Formula, Case, Theory, Remark, "FS segregation energy with the solute in its most stable site on either fracture surface, substitutional site in bulk Cu as zero (negative = bound) [eV]"
Cl solute at the Σ3 (112)[1-10] STGB in fcc Cu, 1 solute atom per 0.63 nm², r2SCAN meta-GGA, not checked against measurements, -4.13